Simulation summary

Calculations on a free-standing 0.4 nm thick (110) film of NiAl (Pm-3m) (2 atomic layers, 300 K, current along [001]) with r2SCAN (remark: not checked against measurements) yield a Sharvin conductance per unit width with EF shifted by -0.2 eV of 6.84 G₀/nm, a Sharvin conductance per unit width with EF shifted by -0.1 eV of 7.20 G₀/nm, a Sharvin conductance per unit width with EF shifted by +0.1 eV of 6.31 G₀/nm and a Sharvin conductance per unit width with EF shifted by +0.2 eV of 6.16 G₀/nm. Calculations on a suspended (100)-oriented film, 1.16 nm in thickness, of Ir (iridium) (Fm-3m, cubic) (6-atomic-layer slab, ordered N adsorption on the top side at a coverage of 6.7 × 10¹⁴ atoms/cm², conduction along [001] at 300 K) with PBEsol + non-self-consistent spin-orbit coupling on rescaled r²SCAN geometries (remark: not checked against measurements) yield a Sharvin conductance per unit width with EF shifted by -0.2 eV of 17.8 G₀/nm, a Sharvin conductance per unit width with EF shifted by -0.1 eV of 17.1 G₀/nm, a Sharvin conductance per unit width with EF shifted by +0.1 eV of 17.5 G₀/nm and a Sharvin conductance per unit width with EF shifted by +0.2 eV of 17.2 G₀/nm. With PBEsol + non-self-consistent spin-orbit coupling on rescaled r²SCAN geometries, we obtain for a suspended (110)-oriented film, 1.16 nm in thickness, of Ag (elemental silver) (Fm-3m, cubic) (d = 8 ML, current parallel to [001], T = 300 K) (remark: not checked against measurements) a ballistic electrical conductance per unit transverse length of 11.1 G₀/nm, an area-normalized ballistic conductance of 0.748 ×10¹⁵ S/m², a ballistic conductance per unit area relative to bulk of 0.860 and a bulk-normalized conductivity (CRTA, same τ as bulk) of 0.708. With PBEsol + non-self-consistent spin-orbit coupling on rescaled r²SCAN geometries, we obtain for a suspended (110)-oriented film, 0.84 nm in thickness, of RuAl (ruthenium monoaluminide) (Pm-3m, cubic) (d = 4 ML, current parallel to [001], T = 300 K) (remark: not checked against measurements; functionals differ widely on its moments) a ballistic electrical conductance per unit transverse length of 12.0 G₀/nm, an area-normalized ballistic conductance of 1.11 ×10¹⁵ S/m², a ballistic conductance per unit area relative to bulk of 0.877 and a bulk-normalized conductivity (CRTA, same τ as bulk) of 0.675. Calculations on a suspended (11-20)-oriented film, 0.49 nm in thickness, of Co (cobalt metal) (P63/mmc, hexagonal) (d = 4 ML, current parallel to [1-100], T = 300 K) with RPBE on rescaled PBEsol geometries (remark: not checked against measurements) yield a ballistic electrical conductance per unit transverse length of 6.66 G₀/nm, an area-normalized ballistic conductance of 1.03 ×10¹⁵ S/m², a ballistic conductance per unit area relative to bulk of 0.991, a bulk-normalized conductivity (CRTA, same τ as bulk) of 1.07 and a percentage of ballistic conductance carried by majority-spin electrons of 53 %. Calculations on a free-standing 1.7 nm thick (100) film of CuAl2 (I4/mcm) (17 atomic layers, both faces Al-terminated and cut 1.09 Å above the next Al layer, 300 K, current along [010]) with r2SCAN (remark: not checked against measurements) yield a ballistic electrical conductance per unit transverse length of 17.5 G₀/nm, an area-normalized ballistic conductance of 0.799 ×10¹⁵ S/m², a ballistic conductance per unit area relative to bulk of 0.861 and a bulk-normalized conductivity (CRTA, same τ as bulk) of 0.740. With RPBE on rescaled r²SCAN geometries, we obtain for a suspended (110)-oriented film, 1.81 nm in thickness, of MoSi2 (moly disilicide) (I4/mmm, tetragonal) (8-atomic-layer slab, ordered H adsorption on the top side at a coverage of 5.6 × 10¹⁴ atoms/cm², conduction along [1-10] at 300 K) (remark: not checked against measurements) a Sharvin conductance per unit width with EF shifted by -0.2 eV of 8.06 G₀/nm, a Sharvin conductance per unit width with EF shifted by -0.1 eV of 5.80 G₀/nm, a Sharvin conductance per unit width with EF shifted by +0.1 eV of 6.82 G₀/nm and a Sharvin conductance per unit width with EF shifted by +0.2 eV of 7.65 G₀/nm. Calculations on a suspended (111)-oriented film, 1.91 nm in thickness, of Au (gold) (Fm-3m, cubic) (d = 8 ML, current parallel to [1-21], T = 300 K) with PBEsol on rescaled r²SCAN geometries (remark: not checked against measurements) yield a Sharvin conductance per unit width with EF shifted by -0.2 eV of 20.3 G₀/nm, a Sharvin conductance per unit width with EF shifted by -0.1 eV of 20.7 G₀/nm, a Sharvin conductance per unit width with EF shifted by +0.1 eV of 21.3 G₀/nm and a Sharvin conductance per unit width with EF shifted by +0.2 eV of 21.5 G₀/nm. Calculations on a free-standing 3 nm thick (010) film of NiSi (Pnma) (18 atomic layers, 300 K, current along [001]) with PBEsol on rescaled r²SCAN geometries (remark: not checked against measurements) yield a ballistic electrical conductance per unit transverse length of 16.4 G₀/nm, an area-normalized ballistic conductance of 0.424 ×10¹⁵ S/m², a ballistic conductance per unit area relative to bulk of 0.830 and a bulk-normalized conductivity (CRTA, same τ as bulk) of 0.596. Calculations on a suspended (100)-oriented film, 0.78 nm in thickness, of Pt (platinum) (Fm-3m, cubic) (d = 4 ML, current parallel to [001], T = 300 K) with PBEsol + non-self-consistent spin-orbit coupling (remark: not checked against measurements) yield a Sharvin conductance per unit width with EF shifted by -0.2 eV of 11.9 G₀/nm, a Sharvin conductance per unit width with EF shifted by -0.1 eV of 12.1 G₀/nm, a Sharvin conductance per unit width with EF shifted by +0.1 eV of 12.6 G₀/nm and a Sharvin conductance per unit width with EF shifted by +0.2 eV of 11.1 G₀/nm. With r2SCAN, we obtain for a suspended (111)-oriented film, 1.76 nm in thickness, of Rh (metallic rhodium) (Fm-3m, cubic) (8-atomic-layer slab, ordered O adsorption on the top side at a coverage of 8 × 10¹⁴ atoms/cm², conduction along [1-21] at 300 K) (remark: not checked against measurements; magnetic here, unlike the bulk, perhaps spuriously; functionals differ widely on its moments) a ballistic electrical conductance per unit transverse length of 35.3 G₀/nm, an area-normalized ballistic conductance of 1.56 ×10¹⁵ S/m², a ballistic conductance per unit area relative to bulk of 0.674, a bulk-normalized conductivity (CRTA, same τ as bulk) of 0.488 and a percentage of ballistic conductance carried by majority-spin electrons of 50 %. With PBEsol on rescaled r²SCAN geometries, we obtain for a suspended (0001)-oriented film, 1.07 nm in thickness, of Ru (ruthenium metal) (P63/mmc, hexagonal) (5-atomic-layer slab, ordered H adsorption on the top side at a coverage of 7.9 × 10¹⁴ atoms/cm², conduction along [1-100] at 300 K) (remark: not checked against measurements) a Sharvin conductance per unit width with EF shifted by -0.2 eV of 20.3 G₀/nm, a Sharvin conductance per unit width with EF shifted by -0.1 eV of 21.8 G₀/nm, a Sharvin conductance per unit width with EF shifted by +0.1 eV of 22.0 G₀/nm and a Sharvin conductance per unit width with EF shifted by +0.2 eV of 22.2 G₀/nm.